Si: the Si(001) surface with 3 Cl added and 2 Si removed, structure ddb08b
functional: r2SCAN
E − E_start: -0.30 eV

HfO2: polar orthorhombic HfO2 with 1 F, 1 Si and 1 H added, and 1 Hf removed, in charge state +2, structure ccfdfb
functional: PBEsol
E − E_start: -0.68 eV

AlN: AlN with 5 N added, in charge state +2, structure b4b699
functional: PBEsol
E − E_start: -0.97 eV

C: diamond with 1 Si added and 2 C removed, structure ed5408
functional: PBEsol
E − E_start: -4.94 eV

MoS2: monolayer MoS2 with 1 Ni and 3 O added, structure 7f3ade
functional: PBEsol
E − E_start: -2.47 eV

WS2: monolayer WS2 with 1 O and 2 H added, and 2 W removed, structure 5c424e
functional: r2SCAN
E − E_start: 0.60 eV

BN: monolayer hexagonal BN with 3 C added and 1 N removed, structure 531e73
functional: PBEsol
E − E_start: 2.28 eV

Ru: the Ru(0001) surface with 2 O and 1 H added, structure a17c59
functional: PBEsol
E − E_start: -0.35 eV

SiC: 4H-SiC with 3 O added and 1 C removed, in charge state +2, structure a27098
functional: PBEsol
E − E_start: -1.23 eV

MoSe2: monolayer MoSe2 with 3 H added and 2 Se removed, structure 70954f
functional: r2SCAN
E − E_start: -3.68 eV

Al2O3: α-Al2O3 with 1 Hf added, and 1 Al and 2 O removed, in charge state +1, structure 2afea4
functional: PBEsol
E − E_start: -0.33 eV

ZrO2: monoclinic ZrO2 with 1 C and 2 Y added, and 2 Zr removed, structure d07d5f
functional: r2SCAN
E − E_start: -1.00 eV

MgO: MgO with 2 B and 1 C added, and 1 Mg removed, in charge state −2, structure f09da8
functional: PBEsol
E − E_start: -2.99 eV

SiO2: α-quartz with 3 C and 1 H added, and 3 Si removed, in charge state +1, structure 8375c4
functional: PBEsol
E − E_start: -10.12 eV

TiN: the TiN(001) surface with 2 Cl and 1 H added, and 1 Ti removed, structure 2e0403
functional: PBEsol
E − E_start: 0.18 eV